Simulation summary

With rev-vdW-DF2, we obtain for the reaction CH3O* → HCHO* + H* on Ir(100) (remark: not checked against measurements) a ΔrE for separately adsorbed species of -0.38 eV.